Simulation summary

Task: estimate the DFT-HSE06 result for the Si_N defect in wurtzite GaN (charge 0, spin 1/2, about C1 symmetry, nucleus: Ga with 3 N at 1.91 to 1.93 Å and 1 Si at 2.31 Å, 2.31 Å from the atom with the most spin) (remark: the isotropic part lacks core polarization).
Answer: smallest-magnitude principal value of the ⁶⁹Ga hyperfine tensor 137 MHz, gallium-69 hyperfine parameter along the principal axis of second-strongest coupling 138 MHz and largest-magnitude principal value of the ⁶⁹Ga hyperfine tensor 342 MHz